Ag2LaSbTe3S (space group Pm, no. 6) was studied in PET-OMat-S+D3(BJ) (machine-learned potential), where its cell volume per atom equals 27 A^3/atom.